Compound	Case	Functional	Remark	(+2/0) charge transition level above the VBM of Al0.25Ga0.75N [eV]
V_O defect in the interface region of Al2O3 on Al0.25Ga0.75N(0001)	interface 1, Al0.25Ga0.75N (0001) (Ga face)/amorphous Al2O3, d = 3.1 Å into the Al2O3, site bonded to 3 Al atoms	TASK	one site in one model; not converged with the cell's size; a lower structure may be missing; the same calculation in HSE06 missed its lab check	2.86